DFT results

When subsurface F interstitial in Cu(110) (1.8 F nm⁻², minimum-energy site for 2.15 Å ≤ depth ≤ 4.3 Å) is calculated with RPBE on rescaled rev-vdW-DF2 geometries (remark: the same calculation in rev-vdW-DF2 missed its lab check on pure metals; a whole plane shifted sideways, so it may depend on the slab's size; metastable, as a structure with a displaced host atom lies lower; reference state: has an imaginary mode, so a lower structure may lie near), the energy relative to F on the surface is 3.15 eV.